| Crystal | Space group | Functional | Remark | Result |
|---|---|---|---|---|
| Al2Ga2P2AsSb | Pmm2 | WC | doubtful: it includes the strain energy of another functional's geometry | mixing energy relative to Ga4P2AsSb and Al4P2AsSb in the Pmm2 structure 3.838 meV per atom |
| NaGeSb | R3m | MS1 | - | enthalpy of formation -0.20 eV/atom |